First-principles data

cubic GaP [F4̄3m], Li interstitial at the (111) coherent twin boundary, rotational twin, charge state +1
functional: r2SCAN (VASP)
remark: a relaxation didn't converge
Bader charge on Li at the most stable fault site: 0.9 e
d_min(Li–P) at the minimum-energy site in the fault: 2.398 Å
Bader charge on Li in the bulk-like region far from the fault: 0.9 e
smallest lithium–phosphorus separation well away from the fault: 2.399 Å

non-crystalline In-Ga oxide of metal composition In:Ga = 1:5, O atom (bonded to 3 Ga; 3.22 Å from the defect) at an O vacancy holding one H (charge +1; as H on metal; the missing O was bonded to 3 Ga; nearest metals Ga at 1.9 Å, Ga at 2.1 Å, Ga at 2.4 Å, Ga at 3.4 Å and Ga at 3.6 Å)
functional: HSE06 on r2SCAN geometries
remark: such values missed their lab check; a learned potential made the glass; includes a lasting rearrangement of the glass
¹⁷O C_Q: 3.86 MHz

α-cristobalite SiO₂(101) surface with 4.9 single silanol groups/nm², reaction Y-O-H* + SiMe3(NMe2) → Y-O-SiMe3* + HNMe2 (next cycle's ligand exchange; following O-H* + YCp3 → O-Y(C5H5)2* + CpH and then O-Y(C5H5)2* + H2O → O-Y(C5H5)(OH)* + CpH and then O-Y(C5H5)(OH)* + H2O → O-Y(OH)2* + CpH; the grafted Y is bonded to three O and one OH of the surface), cell area 1.63 nm²
functional: HSE06-D3(BJ)//r2SCAN+rVV10
remark: not checked against measurements; a surface group had already gained or lost an atom, unlike in the equation; the reference surface relaxed to a lower form; the starting fragment isn't quite the equation's
pre-reaction adsorption energy (negative = energetically favorable): -0.84 eV
reaction energy after byproduct desorption, relative to the separated reactants: -0.98 eV
reaction energy ΔE at the best site sampled, with reactants and products at infinite separation: -1.13 eV
reaction energy from isolated reactants to adsorbed products (before desorption): -1.32 eV
desorption energy of the gas-phase product: 0.33 eV

gaseous NiCl(NCMe), name: (acetonitrile)chloronickel
functional: ωB97M-V//ωB97X-D3(BJ)
remark: not checked against measurements
adiabatic electron affinity (AEA) for forming the rearranged anion: 1.06 eV

amorphous In-Zn oxide (In:Zn = 2:1), O atom (bonded to 3 In; 3.18 Å from the defect) at interstitial H (charge +1; as a hydroxyl; nearest metals Zn at 2.3 Å, In at 2.6 Å, In at 2.7 Å, In at 2.7 Å and In at 2.8 Å)
functional: HSE06 on r2SCAN geometries
remark: such values missed their lab check; a learned potential made the glass; the structure isn't a minimum in HSE06
¹⁷O C_Q: 3.71 MHz

gas-phase dissociative electron attachment e⁻ + TePh2 → TePh⁻ + Ph
functional: B2GP-PLYP-D3(BJ)//ωB97X-D3(BJ)
remark: not checked against measurements
thermochemical threshold Eth(0 K): 0.72 eV

3C-SiC (F-43m) with Be on 3.12% of the C sites (1.5×10²¹ cm⁻³), periodic array of neutral dopants, at the undoped r2SCAN lattice, site symmetry -42m, no spin-orbit coupling
functional: HSE06 on r2SCAN geometries
remark: not checked against measurements; another form is close in energy, and other methods may prefer it; one dopant per cell can't show mixed charge states
number of free carriers each dopant contributes to the host bands: 0.00

gas-phase dissociative electron attachment e⁻ + Zr(tBu)(OMe)3 → Zr(tBu)(OMe)2 + OCH3⁻
functional: ωB97M-V//ωB97X-D3(BJ)
remark: not checked against measurements
thermochemical threshold Eth(0 K): 3.58 eV

intermediate of the gas-phase ligand exchange Ru(EtCp)(dmpd) + AlCl3 → Ru(EtCp)Cl + Al(dmpd)Cl2, singlet, with both the old and the new bonds; dmpd: 2,4-dimethylpentadienyl
functional: PBE0-D3(BJ)//ωB97X-D3(BJ)
remark: not checked against measurements
H(298 K) − ΣH(free reactants, 298 K): -64.6 kJ/mol

wurtzite GaN [P63mc], S on N's site next to a vacancy of N, net spin 0 μB at charge +2 and 1 μB at charge +1
functional: r²SCAN
remark: the pair isn't bound at some charges; this method missed its lab check
trap level Et − Ev (2+/+): 1.74 eV
trap depth Ec − Et (2+/+): 0.63 eV

uncovered (111) face of aluminum, C atom (bonded to 3 H and N; one of 6 alike) of intact adsorbed HfCp(NMe2)3, adsorption density 0.91 nm⁻²
functional: RPBE ΔSCF on r2SCAN+rVV10 geometries
remark: its lab check passed, but had no case like this; the hole is probably overscreened in this small cell; a charge-transfer final state, so the main line may lie higher
EB(C 1s) (EF = 0, calibrated to one experimental line): 286.97 eV

aqueous [Ru(NO3)(OH)3(H2O)2], octahedral, triplet, ligand bound by 1 O; ligand, in any protonation state: nitrate
functional: ωB97M-V/SMD//B3LYP-D4 with no outer waters
Ru–ligand Wiberg bond order (O donor): 0.30
minimum Ru–OH Wiberg bond order: 0.74
maximum Ru–OH Wiberg bond index: 0.81
smallest WBI between Ru and a coordinated water molecule: 0.25
highest Wiberg bond index (WBI) between Ru and a coordinated water molecule: 0.27